Sn2Pb5Se7 (space group #2), neutral Pb-on-Se antisite defect (next to 4 Pb and 2 Sn), 28 atoms per supercell, pure elements as reference by optB88-vdW (remark: doubtful: it includes the strain energy of another functional's geometry) → ΔEf 3.05 eV
Ca8PN4 (space group #216), C replacing N, dopant: C, 6.25% by r2SCAN+rVV10 (remark: doubtful: the average over energy may be far from the value at the Fermi level itself, and can even change the other way) → electronic density of states near the Fermi level (within about 0.4 eV) 0.245 states/eV per atom
WTi7O16 (space group #1) by SevenNet-0 (machine-learned potential) → Debye temperature (elastic) 575.2 K
tetragonal Pb3O4, Lu replacing Pb (3-fold site), 1 out of 12 by hybrid DFT (HSE06) → calculated max. energy gap near EF 1.843 eV, calculated electronic gap between occupied and empty levels 0.000 eV; vs lab value: Pb3O4 (P42/mbc): band gap 2.1 eV (n-type)
ordered Mg0.5Zn0.5Se0.5Te0.5 (space group #160), As replacing Se, 1 out of 7 by LAK (remark: doubtful: it includes the strain energy of another functional's geometry) → ΔE_sub 2.77 eV
Mo4Ta5 (space group #164), vanadium replacing Ta (site 3 of 3), 1 out of 20 by r2SCAN+SOC → electronic density of states near the Fermi level (within about 0.4 eV) 0.800 states/eV per atom
alpha-quartz GeO2 (space group P3121), V substituting for Ge, 1 in 9 by DFT (r2SCAN) → cell spin magnetic moment 1 μ_B, largest local magnetic moment (spin contribution) 0.791 μ_B
(010) MgSrBaAs2 surface (space group #36), 17.3 Å slab by HISS+SOC → EA 1.51 eV
(311) body-centered cubic Au surface, 12.2 Å slab by OFR2 → work function φ 5.19 eV; vs lab value: Au (Fm-3m): work function 5.1 eV (photoelectric)
HfRhAl (space group Pnma), (010) surface, 8.5 Å film by vdW-DF3-opt1 (remark: doubtful: it includes the strain energy of another functional's geometry) → specific surface energy 2.07 J/m²
Ba2Sr2PbGeS8 (space group Pm) by hybrid DFT (HSE06) → median optical transition energy 7.075 eV
SbSeCl (space group #11), sheet, layer count 1 by r2SCAN+D3(BJ) (remark: doubtful: it relaxed to a cell whose proportions differ from the given one's by over 8%) → electron effective mass m* 0.29 m₀
Ni4Rh (space group #87) by DFT (PBEsol) → cell parameter a 5.611 Å, unit cell dimension c 3.537 Å, crystallographic density Dx 10.07 g/cm^3, average distance from each atom to its closest neighbor 2.474 Å, minimum distance between any two atoms 2.466 Å
(010) LiP surface (space group #14), 7.4 Å slab by DFT (PBEsol) → calculated band gap 0.00 eV
Ti2Te3 (space group R-3), neutral Te-on-Ti antisite (7-fold site), 30-atom cell by DFT (r2SCAN) → average outward displacement of the defect's nearest neighbors 0.183 Å, maximum host-atom displacement 0.301 Å
ordered Zr0.25Ti0.75Fe (space group #123), neutral Ti vacancy (site 3 of 3), periodic cell with 32 atoms by hybrid DFT (HSE06) (remark: doubtful) → electronic density of states near the Fermi level (within about 0.4 eV) 0.266 states/eV per atom
Bi2Ca3Sb (space group #162), neutral Ca-on-Sb antisite defect, 36 atoms per supercell, pure elements as reference by DFT (PBEsol) (remark: doubtful) → ΔEf 0.81 eV
wolframite-type MoNiO4, Li replacing Ni, dopant: Li, 12.5% by PBEsol+DMFT (remark: not the ground state) → max. long-lived d moment (PM state) 1.751 μ_B, maximum instantaneous local moment of a d shell 1.837 μ_B
MgTl2SiSe4 (space group I-42m) by AM05 → atomic volume 26.9 Å³/atom
ScPd6Ga2 (space group C2/m) by DFT (PBEsol) → lowest Γ-point phonon frequency excluding acoustic modes (imaginary reported as negative) 40.67 cm^-1
BiZr2Y2Sb (space group #63) by PET-OMat-S (machine-learned potential) → polycrystalline shear wave velocity 2.247 km/s, Debye temperature (elastic) 251.8 K
Ir4ZrMg3 (space group #123), neutral Mg vacancy (site 3 of 3), periodic cell with 32 atoms by DFT (r2SCAN) → electronic density of states near the Fermi level (within about 0.4 eV) 0.445 states/eV per atom
Ga2SrB2O7 (space group #155), Ge replacing Ga, dopant: Ge, 12.5% by DFT (PBEsol) → cell spin magnetic moment 1 μ_B, largest local magnetic moment (spin contribution) 0.148 μ_B
WCoNi (space group C2) by DFT (PBEsol) → electronic density of states near the Fermi level (within about 0.4 eV) 0.945 states/eV per atom